- 0.5 ML O(3-fold hollow)/Mo(110)-(2×1), C atom (in C2H5S; bonded to 3 H and C) of reacted EtSH (split into C2H5S (on Mo) and H (on Mo)), areal coverage of 0.89 per square nanometer: PBEsol ΔSCF on r2SCAN+rVV10 geometries (remark: not checked against measurements; other products may be lower; the hole is probably overscreened in this small cell) core-level C 1s binding-energy shift (relative to C bonded to 3 H and C in gaseous EtSH, after adding the adsorbate-free surface's work function) -0.84 eV
- α-cristobalite SiO2(101) slab with single (Q3) silanols at a coverage of 4.9 nm⁻², C atom (in a molecule with no bond to the surface; bonded to 4 C) of intact adsorbed tBuCOOH, areal coverage of 0.61 per square nanometer: r2SCAN ΔSCF on r2SCAN+rVV10 geometries (remark: not checked against measurements) core-level C 1s binding-energy shift (relative to C bonded to 4 C in gaseous tBuCOOH) -0.06 eV, initial-state part of the C 1s shift (relative to C bonded to 4 C in gaseous tBuCOOH) 0.55 eV, final-state (screening) part of the C 1s shift (relative to C bonded to 4 C in gaseous tBuCOOH) -0.61 eV
- Al2O3(0001) (α phase, clean surface), C atom (bonded to 3 H and C; one of 4 alike) of intact adsorbed SiH3(NiPr2), areal coverage of 0.73 per square nanometer: HSE06 ΔSCF on r2SCAN+rVV10 geometries (remark: not checked against measurements; at best metastable, as a reacted form is lower) C 1s XPS chemical shift referenced to the C atom bonded to C and 3 H in the free SiH3(NiPr2) molecule -0.50 eV
- pristine C54 TiSi2(001), C atom (in C2H6AlCl; bonded to 3 H and Al, and to Ti of the surface; one of 2 alike) of reacted AlMe2Cl (inserted into a surface bond), areal coverage of 0.64 per square nanometer: r2SCAN ΔSCF on r2SCAN+rVV10 geometries (remark: not checked against measurements; the thin slab distorts; the surface is metastable, as it has a lower form; other products may be lower) shift in C 1s binding energy from that of C bonded to 3 H and Al in gas-phase dimethylaluminum chloride (DMAC), after adding the surface's pre-adsorption work function -2.13 eV, initial-state part of the C 1s shift (relative to C bonded to 3 H and Al in gaseous AlMe2Cl, after adding the adsorbate-free surface's work function) 0.51 eV, final-state (screening) part of the C 1s shift (relative to C bonded to 3 H and Al in gaseous AlMe2Cl, after adding the adsorbate-free surface's work function) -2.64 eV
- clean (100) surface of TiN, C atom (bonded to 3 H and Al) of intact adsorbed AlMe3, areal coverage of 0.86 per square nanometer: RPBE ΔSCF on r2SCAN+rVV10 geometries (remark: not checked against measurements; the hole is probably overscreened in this small cell) C 1s core-electron binding energy shift (ΔCEBE) relative to C attached to 3 H and Al in an isolated Al(CH3)3 molecule, once the adsorbate-free surface's work function is added -2.48 eV
- Si0.5Ge0.5(100), with OH on each dimer's Si and H on its Ge, on alternate sides of the row, C atom (in C2H4O2; bonded to 3 H and C) of reacted acetic acid (inserted into a surface Ge-Si bond), coverage 0.82 per nm²: r2SCAN ΔSCF on r2SCAN+rVV10 geometries (remark: not checked against measurements; one random arrangement of the alloy; other products may be lower) C 1s XPS chemical shift referenced to the C atom bonded to C and 3 H in the free AcOH molecule -2.18 eV, initial-state contribution to the C 1s core-level shift relative to C bonded to 3 H and C in gas-phase AcOH -0.33 eV, ΔBE_final-state(C 1s) vs. C bonded to 3 H and C in AcOH(g) -1.85 eV
- NiSi(010) (clean surface, Pnma indexing, b = shortest axis), C atom (bonded to 2 C and N; one of 2 alike) of intact adsorbed benzotriazole, areal coverage of 0.89 per square nanometer: r2SCAN ΔSCF on r2SCAN+rVV10 geometries (remark: not checked against measurements; the thin slab distorts; the surface is metastable, as it has a lower form) core-level C 1s binding-energy shift (relative to C bonded to N and 2 C in gaseous benzotriazole, 1.38, 1.40 and 1.41 Å from its heavy neighbours, after adding the adsorbate-free surface's work function) -0.92 eV, initial-state part of the C 1s shift (relative to C bonded to N and 2 C in gaseous benzotriazole, 1.38, 1.40 and 1.41 Å from its heavy neighbours, after adding the adsorbate-free surface's work function) 1.26 eV, final-state (screening) part of the C 1s shift (relative to C bonded to N and 2 C in gaseous benzotriazole, 1.38, 1.40 and 1.41 Å from its heavy neighbours, after adding the adsorbate-free surface's work function) -2.18 eV
- clean Co(0001) surface, C atom (in C4H10Ga; bonded to 2 H, C and Ga; one of 2 alike) of reacted GaEt3 (split into C4H10Ga (on Co) and C2H5 (on Co)), areal coverage of 1.19 per square nanometer: RPBE ΔSCF on r2SCAN+rVV10 geometries (remark: not checked against measurements; other products may be lower) core-level C 1s binding-energy shift (relative to C bonded to 2 H, C and Ga in gaseous GaEt3, after adding the adsorbate-free surface's work function) -1.41 eV
- CoSi2(111) without adsorbates, its outer trilayer consisting of one Co plane between two Si planes, C atom (bonded to 2 F and C, and to Si of the surface; one of 2 alike) of intact adsorbed hexafluorobutadiene, areal coverage of 0.91 per square nanometer: RPBE ΔSCF on r2SCAN+rVV10 geometries (remark: not checked against measurements; at best metastable, as a reacted form is lower) C 1s core-level shift relative to C bonded to 2 F and one C in gas-phase C4F6 after adding the work function of the adsorbate-free surface -2.77 eV
- unpassivated silicon (100) in the p(2×2) tilted-dimer structure, C atom (in C4H10Ga; bonded to 3 H and C; one of 2 alike) of reacted GaEt3 (split into C4H10Ga (on Si) and C2H5 (on Si)), areal coverage of 0.85 per square nanometer: PBEsol ΔSCF on r2SCAN+rVV10 geometries (remark: not checked against measurements; other products may be lower) BE(C 1s) − BE(C 1s of C bonded to 3 H and C in gaseous GaEt3) -0.87 eV
- β-Si3N4 (0001) facet functionalized with NH2 at 6.0/nm² and NH at 6.0/nm², C atom (in C5H5Mg; bonded to H, 2 C and Mg; one of 2 alike) of the adsorbed product of the step N-H* + MgCp2 → N-Mg(C5H5)* + CpH, areal coverage of 0.67 per square nanometer: HSE06 ΔSCF on r2SCAN+rVV10 geometries (remark: not checked against measurements; the product may have lower forms) C 1s core-level shift with respect to C bound to H, 2 C and Mg in gas-phase magnesocene -2.24 eV
- clean Cu(111) surface, C atom (bonded to 3 H and C) of intact adsorbed BuSH, areal coverage of 1.14 per square nanometer: PBEsol ΔSCF on r2SCAN+rVV10 geometries (remark: not checked against measurements; the hole is probably overscreened in this small cell) core-level C 1s binding-energy shift (relative to C bonded to 3 H and C in gaseous BuSH, after adding the adsorbate-free surface's work function) -1.02 eV
- nitrided SiO2/4H-SiC (polar faces), C atom (bonded to 1 H at 1.09 Å and 3 Si at 1.98 to 2.01 Å; 4.8 Å from the defect's centre; 0.5 Å into the amorphous SiO2 from the interface at the Si face (0001) of 4H-SiC) at interstitial H (charge -1; 5.3 Å into the amorphous SiO2 from the interface at the Si face (0001) of 4H-SiC) in a stack: HSE06 ΔSCF (remark: atoms' shifts narrowly missed their lab check; one small model of the interface; atoms move off their sites; includes this model's interface dipole) C 1s core-level shift relative to the mean binding energy inside defect-free 4H-SiC 0.21 eV
- clean (110) surface of GaAs, C atom (in C2H5; bonded to 2 H and C, and to Ga of the surface) of reacted ZnEt2 (split into C2H5Zn (on As) and C2H5 (on Ga)), areal coverage of 0.74 per square nanometer: HSE06 ΔSCF on r2SCAN+rVV10 geometries (remark: not checked against measurements; other products may be lower) core-level C 1s binding-energy shift (relative to C bonded to 2 H, C and Zn in gaseous ZnEt2) -1.36 eV
- clean W(110) surface, C atom (in C10H10Hf; bonded to H, 2 C and Hf; one of 7 alike) of reacted HfCp2Me2 (split into C10H10Hf (on W) and 2 × CH3 (on W)), areal coverage of 0.88 per square nanometer: r2SCAN ΔSCF on r2SCAN+rVV10 geometries (remark: not checked against measurements; other products may be lower) core-level C 1s binding-energy shift (relative to C bonded to H, 2 C and Hf in gaseous HfCp2Me2, after adding the adsorbate-free surface's work function) -0.56 eV, initial-state part of the C 1s shift (relative to C bonded to H, 2 C and Hf in gaseous HfCp2Me2, after adding the adsorbate-free surface's work function) 1.66 eV, final-state (screening) part of the C 1s shift (relative to C bonded to H, 2 C and Hf in gaseous HfCp2Me2, after adding the adsorbate-free surface's work function) -2.22 eV
- bare monoclinic HfO2(-111), C atom (bonded to 2 H, C and Al; C-C 1.54 Å, C-Al 2.00 Å) of intact adsorbed AlEt3, coverage 0.76 per nm²: PBEsol ΔSCF on r2SCAN+rVV10 geometries (remark: not checked against measurements) C 1s binding energy minus that of C with bonds to 2 H, C and Al in triethylaluminium vapour -0.81 eV
- bare NiAl(110), C atom (bonded to 2 H, C and Ga; C-C 1.52 Å, C-Ga 1.99 Å) of intact adsorbed GaEt3, coverage 1.08 per nm²: RPBE ΔSCF on r2SCAN+rVV10 geometries (remark: not checked against measurements; at best metastable, as a reacted form is lower) core-level C 1s binding-energy shift (relative to C bonded to 2 H, C and Ga in gaseous GaEt3, after adding the adsorbate-free surface's work function) -1.26 eV
- bare Rh(111), C atom (bonded to H and 2 C, and to Rh of the surface; one of 6 alike) of intact adsorbed benzene, coverage 1.01 per nm²: PBEsol ΔSCF on r2SCAN+rVV10 geometries (remark: not checked against measurements) core-level C 1s binding-energy shift (relative to C bonded to H and 2 C in gaseous C6H6, after adding the adsorbate-free surface's work function) -0.76 eV
- clean amorphous InGaZnO4, C atom (in C4H10In; bonded to 3 H and C; one of 2 alike) of reacted InEt3 (split into C4H10In (on O) and C2H5 (on In)), areal coverage of 0.86 per square nanometer: HSE06 ΔSCF on r2SCAN+rVV10 geometries (remark: not checked against measurements; one small patch, and a learned potential made the glass; other products may be lower) core-level C 1s binding-energy shift (relative to C bonded to 3 H and C in gaseous InEt3) 0.38 eV
- bare RuAl(110), C atom (bonded to H, O and 2 C) of intact adsorbed AlMe2(OiPr), coverage 1.00 per nm²: RPBE ΔSCF on r2SCAN+rVV10 geometries (remark: not checked against measurements; at best metastable, as a reacted form is lower) core-level C 1s binding-energy shift (relative to C bonded to H, O and 2 C in gaseous AlMe2(OiPr), after adding the adsorbate-free surface's work function) -0.63 eV
- 4H-silicon carbide (space group P63mc), As-B pair (As_Si–B_C), 4H polytype, charge 0, on the C site with 4 Si at 1.89 Å and the Si site with 4 C at 1.89 to 1.90 Å, atom: C with 3 Si at 1.88 to 1.90 Å and 1 As at 1.94 Å, 1.9 Å from the defect: HSE06 ΔSCF on r2SCAN geometries (remark: such values missed their lab check) C 1s XPS chemical shift vs. the equivalent site in the defect-free crystal 0.53 eV, ΔEB(C 1s) relative to the perfect-crystal C site average 0.56 eV
- cubic diamond (carbon), As–vacancy pair (As_C–Vac_C), charge -1, atom: C with 3 C at 1.51 to 1.55 Å and 1 As at 1.99 Å, 2.0 Å from the defect: HSE06 ΔSCF on r2SCAN geometries (remark: such values missed their lab check) C 1s XPS chemical shift relative to the defect-free host -2.30 eV
- Ir(111), with a quarter layer of O in fcc hollows (2×2), C atom (bonded to H and 2 C, and to Ir of the surface; C-C 1.49 to 1.54 Å, C-surface Ir 2.10 Å) of intact adsorbed pyrrole, coverage 0.98 per nm²: r2SCAN ΔSCF on r2SCAN+rVV10 geometries (remark: not checked against measurements; a bond of the surface opens) core-level C 1s binding-energy shift (relative to C bonded to H and 2 C in gaseous pyrrole, after adding the adsorbate-free surface's work function) -0.56 eV, initial-state part of the C 1s shift (relative to C bonded to H and 2 C in gaseous pyrrole, after adding the adsorbate-free surface's work function) 2.46 eV, final-state (screening) part of the C 1s shift (relative to C bonded to H and 2 C in gaseous pyrrole, after adding the adsorbate-free surface's work function) -3.02 eV